rev-vdW-DF2 gives a sheet of NbMo3S8 in Cm (1 layer) (remark: doubtful: it includes the strain energy of another functional's geometry) a formation energy of -1.0 eV/atom. PET-MAD-S 1.6+D3(BJ) (machine-learned potential) predicts that a sheet of BiSbSTe2 has a formation energy of -0.2 eV/atom. r2SCAN+rVV10 predicts that tetragonal WCr₈ in No. 139 (remark: doubtful: it includes the strain energy of another functional's geometry) has a formation energy of 0.3 eV/atom. PBEsol predicts that monoclinic WPt₃Ni in No. 15 has a formation energy of -0.3 eV/atom.